the Cr1 Li1 O6 Si2(110) surface (No. 15) was studied in r2SCAN+U, where its surface energy σ equals 1.15 J/m².
Within r2SCAN+rVV10, the Ga1 La1 Se2(11-1) surface (No. 6) is found to have a surface energy σ of 0.72 J/m².